First-principles data

crystal & system & theory & remark & result \\
\hline
Si dangling bond (backed by three O) with added OH near the interface of SiO2 on Si0.5Ge0.5(001) strained to Si & 3.2 Å from interface 2 on the amorphous SiO2 side & HISS & one site in one model; the site was built around H, so may be tight; a lower structure may be missing; not checked against measurements & energy released on binding a free OH radical (positive if bound), charge 0 throughout 5.99 eV; E_b(OH) relative to the isolated OH radical, E_b > 0 if bound, E_F = E_V of Si0.5Ge0.5 5.99 eV; E_b (>0 bound, free OH radical reference) at midgap E_F of Si0.5Ge0.5 5.99 eV; E_b(OH) relative to the isolated OH radical, E_b > 0 if bound, E_F = E_C of Si0.5Ge0.5 5.99 eV \\
As dangling bond backed by one each of As, Ga and In, with an OH group added, near the interface of Al2O3 on As-terminated In0.5Ga0.5As(001) & 1.3 Å into In0.5Ga0.5As from its As-terminated (001) underside, which forms interface 2 with Al2O3 & r2SCAN & one site in one model; the site was built around H, so may be tight; a lower structure may be missing; the passivant doesn't stay bonded at the defect; the defect moves or rebonds away from this site; its depth differs with its charge; not checked against measurements & energy released on binding a free OH radical (positive if bound), charge -1 throughout 2.90 eV; E_b(OH) relative to the isolated OH radical, E_b > 0 if bound, E_F = E_V of In0.5Ga0.5As 3.34 eV; E_b (>0 bound, free OH radical reference) at midgap E_F of In0.5Ga0.5As 3.43 eV; E_b(OH) relative to the isolated OH radical, E_b > 0 if bound, E_F = E_C of In0.5Ga0.5As 3.53 eV \\
Ge dangling bond (backed by two Si and one Ge) with added OH near the interface of SiO2 on relaxed Si0.25Ge0.75(001) & distance from interface 1 into the Si0.25Ge0.75: 0.9 Å & HSE06 & one site in one model; the site was built around H, so may be tight; a lower structure may be missing; the passivant also bonds to other atoms; its rebonding leaves an atom further out short of a bond; not checked against measurements & energy released on binding a free OH radical (positive if bound), charge +1 throughout 3.61 eV \\
N vacancy with added OH near the Si3N4/Si(001) interface & at a depth of 0.1 Å in the Si from interface 1 & HSE06 & one site in one model; the passivant doesn't stay bonded at the defect; not checked against measurements & energy released on binding a free OH radical (positive if bound), charge +1 throughout 5.71 eV; energy released on binding a free OH radical (positive if bound), charge 0 throughout 6.69 eV; energy released on binding a free OH radical (positive if bound), charge -1 throughout 4.92 eV; binding energy of OH (positive for bound) referenced to the free OH radical, E_F at the valence-band maximum of Si 6.33 eV; binding energy (positive if bound) relative to a free OH radical, Fermi level at mid-gap of Si 6.69 eV; binding energy (positive if bound) relative to a free OH radical, Fermi level at the CBM of Si 6.36 eV \\